compound	case	functional	remark	minimum segregation energy over all sites, relative to the most stable bulk Ir site (negative if bound) [eV]
S at the Σ7(321)[1̄11] symmetric tilt GB in fcc Ir	1.21 solute atoms per nm²	RPBE	the same calculation in r2SCAN missed its lab check	-1.82